Computed values

Measurements on MgNaF3 (orthorhombic perovskite, Pnma) find a density of 3.058 g/cm³ (298 K). At the r2SCAN level, post-perovskite MgNaF$_{3}$ shows a density of 3.18 g/cm³, an energy above competing phases of 28 meV/atom and a cohesive energy of 4.57 eV/atom.
According to r2SCAN+U, TiMnMgO$_{4}$ [No. 74] has a density of 4.07 g/cm³ and an energy above competing phases of 5 meV/atom.
According to r2SCAN+D4, NbO2F [Amm2] has a magnetic moment of 0.00 μB per atom.
At the r2SCAN level, InCuAc$_{2}$ [No. 123] shows a computed band gap of 0.00 eV.
At the r2SCAN level, VCrFeSb₃ [R3c, #161] shows a magnetic moment of 0.00 μB per atom.
According to r2SCAN, LaMgAuP2 [P3m1] has a density of 6.44 g/cm³, an energy above competing phases of -13 meV/atom and a cohesive energy of 4.24 eV/atom.
According to r2SCAN, Ti2RuOs [Fm-3m] has a formation energy of -0.82 eV per atom.
According to rev-vdW-DF2, ScCs$_{3}$Br$_{6}$ [No. 148] has a formation energy of -1.84 eV per atom.
Experiment gives Mn0.5Cr0.5O2 (alloy, orthorhombically distorted rutile, CaCl2 type, Pnnm) a saturation moment per atom of 0.107 μB. At the r2SCAN+U level, MnCrO4 [P21/c] shows a largest atomic moment of 2.66 μB, a magnetisation of 1.04 T and a lead of parallel spins over the best other order of 3 meV per magnetic atom.
According to HSE06, Ac$_{3}$SbSe$_{3}$ [No. 5] has a computed least direct gap of 1.18 eV.
At the r2SCAN+U level, Fe$_{3}$Li$_{5}$O$_{8}$ [No. 22] shows a density of 3.94 g/cm³ and an energy above competing phases of 13 meV/atom.
According to PBE, CuRbTe [No. 194] has a density of 4.79 g/cm³ and a cohesive energy of 2.81 eV/atom.
At the r2SCAN level, ZrYGe [No. 139] shows a formation energy of -0.79 eV per atom.
According to r2SCAN, CrBiO$_{4}$ [No. 141] has a capacity on filling it with Li of 81 mAh/g and a mean voltage of filling it with Li of 2.52 V.
According to r2SCAN, BePtMn [No. 63] has a density of 11.60 g/cm³, an energy above competing phases of -8 meV/atom, a cohesive energy of 4.88 eV/atom and a states at Fermi level of 0.33 per eV per atom.
According to HSEsol, Pb$_{2}$TlRbF$_{6}$ [No. 99] has a volume of 19.5 Å³ per atom.
At the r2SCAN level, Sn$_{2}$Ni$_{2}$NbSc [No. 160] shows a volume of 18.3 Å³ per atom.
At the r2SCAN level, Re$_{3}$VB$_{2}$ [No. 42] shows a density of 15.59 g/cm³, an energy above competing phases of 34 meV/atom, a cohesive energy of 7.04 eV/atom and a states at Fermi level of 0.58 per eV per atom.
According to r2SCAN, Rb2NaTaS4 [Fddd] has a formation energy of -1.42 eV per atom.
At the PBE level, HgPt$_{4}$U [No. 216] shows a largest atomic moment of 1.86 μB, a magnetisation of 0.00 T, a size of the spin polarisation at Fermi level of 0.0 % and a lead of parallel spins over the best other order of -4 meV per magnetic atom.
At the r2SCAN+rVV10 level, OsSb$_{2}$Te [No. 5] shows a computed least direct gap of 0.11 eV.
According to r2SCAN, K2GdAlTe4 [I-42m] has a magnetic moment of 0.88 μB per atom.
At the an optimally tuned hybrid level, Sc$_{2}$O$_{6}$S [No. 23] shows a computed band gap of 7.15 eV.
At the r2SCAN+rVV10 level, PtI$_{2}$ [No. 84] shows a volume of 34.3 Å³ per atom.